Calculations on dysprosium iridium germanide (Dy2Ir3Ge5) (Ibam) with r²SCAN yield a bulk modulus of 155 GPa.

With r²SCAN, we obtain for calcium tungsten oxide (Ca3WO6) (R-3) a bulk modulus of 119 GPa.

With r²SCAN+U, we obtain for copper magnesium cobalt oxide (CuMg2Co3O8) (R3m) a bulk modulus of 193 GPa.

With r²SCAN+rVV10, we obtain for indium sulfide (In2S5) (Cc) a bulk modulus of 30 GPa.

With r²SCAN, we obtain for intermetallic ScRu6Ga5 (Cmmm) a bulk modulus of 204 GPa.

With r²SCAN, we obtain for scandium cobalt germanide (ScCo6Ge6) (P-62m) a bulk modulus of 173 GPa.

Calculations on intermetallic La2Ni2In (Pbam) with r²SCAN yield a bulk modulus of 66 GPa.

With r²SCAN, we obtain for calcium chromium nitride (Ca5CrN5) (C2/m) a bulk modulus of 60 GPa.

Calculations on TiNbGe2Sb2 (P4mm) with r²SCAN yield a bulk modulus of 119 GPa.

With r²SCAN, we obtain for intermetallic Cu4Zn5 (I4/mmm) a bulk modulus of 129 GPa.

With r²SCAN, we obtain for titanium tungsten oxide (Ti3W2O12) (Pbcn) a bulk modulus of 62 GPa.

With r²SCAN, we obtain for Co6ZnP4 (P-6m2) a bulk modulus of 219 GPa.

With r²SCAN+rVV10, we obtain for Sc2SbTe (R-3m) a bulk modulus of 70 GPa.

Calculations on Zr3InC2 (P63/mmc) with r²SCAN yield a bulk modulus of 147 GPa.

Calculations on intermetallic SrZrPd6 (P4/mmm) with r²SCAN yield a bulk modulus of 122 GPa.

Calculations on strontium platinum silver silicide (Sr2Pt4AgSi3) (P-4m2) with r²SCAN yield a bulk modulus of 123 GPa.